An O atom (bonded to 2 In and 1 Zn; 3.28 Å from the defect) at an O vacancy holding one H (charge -1; as H on metal; the missing O was bonded to 1 In, 1 Ga and 2 Zn; nearest metals Ga at 1.7 Å, Zn at 1.9 Å, In at 2.4 Å, Zn at 2.5 Å and Ga at 3.5 Å) in a-InGaZnO4 obtained at a quenching rate of 3 K ps⁻¹ was studied in LAK on r²SCAN geometries (remark: such values missed their lab check; a learned potential made the glass; it may ionize in a larger cell; metals trap two of the electrons, and in HSE06 such forms are almost never as stable as charge +1), where its ¹⁷O quadrupole coupling C_Q (eQV_zz/h) equals 5.17 MHz.